Calculated properties

a-InZnO (In:Zn = 2:1), O atom (bonded to 2 In and 1 Zn at 1.99 to 2.18 Å), defect-free, quenched sample 8
functional: HSE06 on r2SCAN geometries
remark: such values missed their lab check; a learned potential made the glass
quadrupole coupling C_Q of ¹⁷O: 3.19 MHz

InGaZnO₄ [P2/m], Zn_Ga-Sn_Ga, Ga and Zn ordered in rows, charge +1, spin 1/2, about C1 symmetry, nucleus: Zn with 4 O at 1.93 to 1.97 Å, 2.54 Å from the atom with the most spin
functional: PBEsol on HSE06 geometries
quadrupole coupling eQVzz/h of ⁶⁷Zn: -5.18 MHz
net spin on the atom (in its Voronoi cell): 0.029 electrons

amorphous Ga-Zn oxide (Ga:Zn = 1:2), O atom (bonded to 1 Ga and 2 Zn; 2.76 Å from the defect) at an O vacancy holding two H (charge +2; as one H on metal and a hydroxyl; the missing O was bonded to 1 Ga and 3 Zn; nearest metals Ga at 1.7 Å, Zn at 2.1 Å, Zn at 2.3 Å, Zn at 2.9 Å and Ga at 3.4 Å)
functional: HSE06 on r2SCAN geometries
remark: such values missed their lab check; a learned potential made the glass
quadrupole coupling C_Q of ¹⁷O: 3.48 MHz

polar orthorhombic (Pca21) HfO2 with Ba on 3.12% of the cation sites and Ta on 6.25% of the cation sites, stress-free, one quasi-random Hf29Ta2BaO64 cell
functional: PBEsol
remark: not checked against measurements
Hill bulk modulus: 206 GPa
Hill shear modulus: 105 GPa

the reaction Al(hfac)Cl2* → Al(hfac)Cl* + Cl* on Al/Cu-terminated θ-CuAl2(101), hfac: hexafluoroacetylacetonate
functional: rev-vdW-DF2
remark: this method missed its lab check; the surface itself rearranges; an earlier saddle may be higher
activation barrier from the adsorbed reactant: 0.24 eV

protonolysis reaction SiHCl₃(g) + PH₃(g) → PH₂SiHCl₂(g) + HCl(g)
functional: ωB97X-D3(BJ)
Si-P distance (new bond in the first product): 2.22 Å
Si-P Mayer bond order (new bond in the first product): 1.09
Hirshfeld charge on the Si in the first product: 0.29 e
H-Cl distance (new bond in the second product): 1.28 Å
H-Cl Mayer bond order (new bond in the second product): 0.99

AlN in the flat-layer P6_3/mmc-type hexagonal structure (planarity imposed), with Mg on 37.5% and W on 12.5% of cation sites, stress-free, one quasi-random Al24Mg18W6N48 cell
functional: LDA
remark: not checked against measurements; a structure has almost no gap, so the k-mesh may be too coarse; sensitive to the k-mesh or electronic state
energy relative to the wurtzite phase: -17.4 meV per formula unit

tetragonal SnO, Y_Sn-In_Sn, charge 0, atom: In with 4 O at 2.33 to 2.36 Å, part of the defect
functional: r2SCAN ΔSCF
remark: such values missed their lab check, which had only other elements
core-level In 3d binding-energy shift (relative to In on Sn's site at charge -1): 0.38 eV
initial-state part of the In 3d shift (relative to In on Sn's site at charge -1): 0.37 eV
final-state (screening) part of the In 3d shift (relative to In on Sn's site at charge -1): 0.01 eV

β-Si₃N₄(0001) surface with 6.0 NH₂/nm² and 6.0 NH/nm², reaction N-H* + NiCp2 → N-Ni(C5H5)* + CpH (first ligand exchange), 1.50 nm² cell
functional: HSE06-D3(BJ)//r2SCAN+rVV10
remark: not checked against measurements
adsorption energy before reaction (negative if bound): -0.56 eV
reaction energy (from the separated reactants to the separated products, at the best site found): 0.47 eV

α-quartz SiO₂(0001) surface at a geminal hydroxyl coverage of 9.7 nm⁻², C atom (bonded to 2 H, and to O and Si of the surface) of intact adsorbed CH2, coverage 0.70 per nm²
functional: HSE06 ΔSCF on r2SCAN+rVV10 geometries
remark: not checked against measurements; at best metastable, as a reacted form is lower
core-level C 1s binding-energy shift (relative to C bonded to 4 H in gaseous CH4): 0.86 eV

the reaction Co(tmeda)Cl2* → Co(CH3N(CH2)CH2CH2N(CH3)CH3)Cl2* + H* on Si-terminated CoSi2(111) precovered with 6.1 I per nm², 1.49 nm² cell, tmeda: tetramethylethylenediamine
functional: rev-vdW-DF2
remark: this method missed its lab check on clean surfaces' barriers; the layer rearranges into a higher form than its reference, and a lower one may exist; the search may have missed a lower arrangement of the layer; the barrier may be too low, as DFT didn't follow the whole path
energy of the transition state relative to the gas-phase reactant: 0.54 eV

HCl(ads) → Cl(ads) + H(ads) on Rh(211) with 5.6 Cl atoms per nm² preadsorbed, 1.07 nm² cell
functional: r2SCAN+rVV10//rev-vdW-DF2
remark: not checked against measurements; the slab's lower magnetic state isn't used
reaction energy (each species adsorbed separately): -0.67 eV

formation of CoH(SiH₂Cl)Cl(PF₃)₃ from CoH(PF₃)₃ and SiH₂Cl₂ by gas-phase oxidative addition
functional: transition-state theory with Eckart tunneling on PW6B95-D3(BJ)//ωB97X-D3(BJ)
remark: the same calculation in ωB97M-V missed its lab check on rates; overstated, as the saddle lies below the reactants; may be far slower at low pressure
log10 of the rate constant in cm³ molecule⁻¹ s⁻¹ (100 °C, high-pressure limit): -15.4
log10 of the rate constant in cm³ molecule⁻¹ s⁻¹ (200 °C, high-pressure limit): -15.6
log10 of the rate constant in cm³ molecule⁻¹ s⁻¹ (300 °C, high-pressure limit): -15.7
log10 of the rate constant in cm³ molecule⁻¹ s⁻¹ (400 °C, high-pressure limit): -15.8

interstitial H atom close to the interface of amorphous SiO₂ with single-layer MoS₂, 5.1 Å into the amorphous SiO2 from interface 2, bonded to 1 O at charge +1, bonded to 1 Si at charge -1
functional: HSE06+D3(BJ)
remark: one site in one model; a metastable level; its depth differs with its charge; this method missed its lab check; includes rebonding
mass-weighted displacement ΔQ between the charge states (0/-1): 10.6 amu^½ Å

amorphous multicomponent oxide with In, Ga and Zn cations in a mole ratio of 1:3:2, Ga atom (bonded to 5 O; 3.86 Å from the defect) at an O vacancy (charge 0; the missing O was bonded to 1 In and 2 Ga; nearest metals Ga at 1.6 Å, Ga at 1.8 Å, In at 2.5 Å, Ga at 3.0 Å and Zn at 3.2 Å)
functional: r2SCAN
remark: such values missed their lab check; a learned potential made the glass
quadrupole coupling C_Q of ⁷¹Ga: 22.8 MHz
field-gradient asymmetry η: 0.75

Si2CN4 [Aea2], Pt on C's site
functional: HSE06
distance from the Pt atom to its nearest neighbour, N (charge -2): 1.79 Å
displacement of the Pt atom from the lattice site (charge -2): 0.58 Å
distance from the Pt atom to its nearest neighbour, N (charge -3): 1.94 Å
displacement of the Pt atom from the lattice site (charge -3): 0.80 Å
distance from the Pt atom to its nearest neighbour, N (charge -4): 1.99 Å
displacement of the Pt atom from the lattice site (charge -4): 1.22 Å

NiF2(110), reaction Ni(PMe3)2* + 2 F* → Ni vacancy + NiF2(PMe3)2(g) at a top Ni atom (originally bonded to 5 F), 1.20 nm² cell
functional: HSE06-D3(BJ)//r2SCAN+rVV10
remark: not checked against measurements
desorption energy of the etch product: 4.12 eV

Nb₂N [P-31m], Cᵢ defect, another low site, C takes a site of N and pushes that atom out, C next to 6 Nb and 1 N, host N displaced off the lattice sites, 0.14 Å from the nearest ideal N site
functional: r2SCAN
Bader charge of C: -1.80 e
Bader volume of C: 10.4 Å³

zinc-blende GaSb [F-43m], Mn on Ga's site, charge -1, 5 unpaired electrons
functional: r2SCAN
on-site force constant of Mn (in any direction): 7.1 eV/Å²

beta-Ga2O3 [C2/m], vanadium (V, which isn't a vacancy) on Ga's site, charge 0, spin 1, on the Ga site with 6 O at a mean 2.00 Å, about Cs symmetry, nucleus: Ga with 6 O at 1.94 to 2.08 Å, 3.11 Å from the atom with the most spin, mean of 2 alike
functional: DD-PBE0 on HSE06 geometries
remark: the isotropic part lacks core polarization
isotropic ⁶⁹Ga hyperfine coupling a: 17.6 MHz
axial ⁶⁹Ga hyperfine coupling b (A∥ = a + 2b): 0.79 MHz

the reaction HCHO* → CH2* + O* on Ru(0001) precovered with 1.9 (Cp) per nm², 1.59 nm² cell
functional: optB88-vdW//rev-vdW-DF2
remark: not checked against measurements
reaction energy (each species adsorbed separately): -0.99 eV

the aqueous cleavage of the Si-N bond of Si(NHSiH3)(NH2)2-NHSiH3 (a cluster model of silicon nitride) by HF with HCl, 3 further explicit waters, etchant at 1 mol/L, its parts already together, associative path
functional: LC-ωPBE-D3(BJ)/SMD//B3LYP-D4
remark: this method missed its lab check
Gibbs energy of the reactant complex relative to the separated reactants (25 °C): -35.0 kJ/mol
Gibbs energy of the first transition state relative to the separated reactants (Si-F forms, 25 °C): -17.3 kJ/mol
Gibbs energy of the first intermediate relative to the separated reactants (adduct, 25 °C): -111.0 kJ/mol
Gibbs energy of the second transition state relative to the separated reactants (Si-O forms, 25 °C): -63.8 kJ/mol
Gibbs energy of the second intermediate relative to the separated reactants (adduct, 25 °C): -71.9 kJ/mol
Gibbs energy of the third transition state relative to the separated reactants (2 H transfers, 25 °C): -66.0 kJ/mol

wurtzite AlN [P6₃mc], V_N-Hf_Al, net spin 1 μB at charge +1 and 2 μB at charge 0
functional: HSE06
transition level above valence band (+1/0): 3.35 eV
transition level below conduction band (+1/0): 2.25 eV

monolayer H-MoTe₂ on a polar CuGaP₂Se₆ monolayer, √3×√3 on 1×1 cells, rotated by 30°, the polar layer strained to fit, the polar layer's dipole away from H-MoTe2, which lies on its side without the Cu
functional: rev-vdW-DF2
remark: not checked against measurements; the polarity is only the starting one, as the polar layer doesn't keep both
theoretical band gap: 0.6 eV

ordered Mg₀.₅Zn₀.₅Se [P-4m2], Ge_Zn defect, an ordered alloy
functional: DD-RSH-CAM
remark: a charge may not be stable
emission width at 300 K (electron capture at charge +2): 0.47 eV

wurtzite ZnO, vanadium substitutional on Zn, charge +1, 2 unpaired electrons, no free-carrier scattering, 1e20 defects/cm³
functional: r2SCAN + T-matrix and Boltzmann transport
remark: this method missed its lab check on dopants that give free carriers; leaves out scattering by the defect's spin or reorientation; the longest shear waves are probably too slow
mean phonon-defect scattering rate from the mass change alone (0.5 THz): 0.00060 ns⁻¹
mean phonon-defect scattering rate from the mass change alone (1 THz): 0.0089 ns⁻¹

the reaction Ni(CH2CHCH2)2* → Ni(CH2CHCH2)* + CH2CHCH2* on Si-terminated NiSi2(111) precovered with 7.8 Cl per nm², 1.15 nm² cell
functional: r2SCAN+rVV10//rev-vdW-DF2
remark: the same calculation in rev-vdW-DF2 missed its lab check on clean surfaces' barriers; the surface itself rearranges; the layer rearranges into a higher form than its reference, and a lower one may exist; it binds differently on the clean surface
energy of the transition state less that on the clean surface, both relative to the gas: 3.45 eV

a 6-atom Mn cluster on bare Si(100), with buckled dimers (p(2×2)), lowest form found, unreacted with the surface
functional: PBEsol
remark: the same calculation in r2SCAN+rVV10 missed its lab check; an atom lies within the surface; includes a change of depth between the clusters; the program warned about an electronic state; the flat form isn't level
energy to split into adsorbed clusters of 4 and 2 atoms: 1.49 eV

alpha-Al₂O₃ [R-3c], Oᵢ-Si_Al, charge +1, C1 symmetry
functional: HSE06 at r2SCAN's lattice
mean distance from Si to 2 O neighbours (for the defect's Si): 1.677 Å
bond length O-O (at the defect): 1.382 Å

TaC [Fm-3m], V_Ta–P complex, P next to 3 C
functional: PBEsol on rescaled r2SCAN geometries
remark: not checked against measurements; the small cell strains the interstitial, raising its energy
binding energy of interstitial P to the vacancy (positive if they attract, without zero-point energy): 6.69 eV
binding energy of interstitial P to the vacancy (positive if they attract, with zero-point energy from r2SCAN): 6.72 eV

bare Ta(110), ordered monolayer of the thiol C11H24S (R-SH → RS* + ½ H2, R = undecyl), 5.21 molecules per nm², 2 per cell
functional: rev-vdW-DF2
number of gauche bonds in the tails: 0 per cell
mean number of bonds to the surface: 3.5 per molecule
mean bond length from the molecule's S to the surface's Ta: 2.52 Å

Ta(CH₃)(NH) adsorbate on an ε-TaN(10-11) slab with N termination
functional: RPBE//rev-vdW-DF2
remark: the same calculation in rev-vdW-DF2 missed its lab check
formation energy (against Ta(s), CH4(g), NH3(g) and H2(g)): -0.44 eV